Computed values

Within transition-state theory on HSE06-D3(BJ)//r²SCAN+rVV10, the reaction [C6H5N]H* + Hf(NMe2)4 → [C6H5N]Hf(NMe2)3* + HNMe2 (Hf(NMe2)4 = tetrakis(dimethylamido)hafnium) at a full inhibitor layer of aniline (bound by aniline + OH* → C6H6N* + H2O; 4.3 per nm²) on non-crystalline InGaZnO4 with 6.9 surface OH groups per square nanometer (in-plane cell area 1.16 nm², pressure of the gas 10 Pa) (remark: not checked against measurements; a higher saddle may lie on the way; from a constrained structure, not a true saddle; one patch of a glass that a learned potential made; the slab has a lower form; with estimated vibrations) is found to have a log10 of the net rate per site in s⁻¹ at 150 °C, ignoring competing reactions of -37.0, a log10 of the net rate per site in s⁻¹ at 250 °C, ignoring competing reactions of -31.1 and a log10 of the net rate per site in s⁻¹ at 350 °C, ignoring competing reactions of -27.0.